crystal, system, method, remark, "NH₂-radical binding energy (bound if >0), q = 0 before and after binding [eV]", "binding energy (bound if positive) w.r.t. the free NH₂ radical, p-type limit with EF at the VBM of GaN [eV]", "binding energy of NH₂ relative to the free radical (positive = bound), Fermi energy at the GaN gap centre [eV]", "binding energy of NH₂ (positive for bound) referenced to the free NH₂ radical, EF at the conduction-band minimum of GaN [eV]"
Ga dangling bond with three N back-bonds and added NH₂ near the Si₃N₄ interface on the polar faces of GaN, "interface 1 (Si₃N₄ on Ga-polar GaN(0001)), 0.6 Å into the GaN", r2SCAN, "one site in one model; the site was built around H, so may be tight; a lower structure may be missing; its depth differs with its charge; not checked against measurements", 2.75, 0.88, 2.06, 2.75